First-principles data

Task: estimate the DD-PBE0 on HSE06 geometries result for an Os substitutional on Ga in hexagonal gallium nitride (charge +2, spin 1/2, about Cs symmetry).
Answer: N↑ − N↓ summed over all Ga atoms 0.08 electrons, N↑ − N↓ summed over all N atoms 0.30 electrons and N↑ − N↓ summed over all Os atoms 0.61 electrons